Simulation summary

## CaSiTeO6 (P312)
DFT (r2SCAN) results
distance to the next valence band: 0.02 eV

## Ag2Hf3OF12 (R-3m)
DFT (r2SCAN) results
distance to the next valence band: 0.00 eV

## C18H24Br4I2S8 (C2/m)
r2SCAN+rVV10 results
distance to the next valence band: 0.34 eV

## Na5TaS4Cl2 (Amm2)
r2SCAN+rVV10 results
distance to the next valence band: 0.22 eV

## Bi2Sn3S8 (C2/m)
r2SCAN+rVV10 results
distance to the next valence band: 1.05 eV

## Rb2KGaAs2 (Ibam)
r2SCAN+rVV10 results
distance to the next valence band: 0.07 eV

## C4H6ClLiO6 (P-1)
r2SCAN+rVV10 results
distance to the next valence band: 0.00 eV

## Ac2HfP2N6 (R-3m)
DFT (r2SCAN) results
distance to the next valence band: 0.68 eV

## ZrN2I4 (P-1)
r2SCAN+rVV10 results
distance to the next valence band: 0.33 eV

## BaPtV2O8 (C2/m)
DFT (r2SCAN) results
distance to the next valence band: 0.33 eV

## Rb3Ho(BO3)2 (P-3m1)
DFT (r2SCAN) results
distance to the next valence band: 0.23 eV

## strontium bismuth tantalate (Aea2)
DFT (r2SCAN) results
distance to the next valence band: 0.00 eV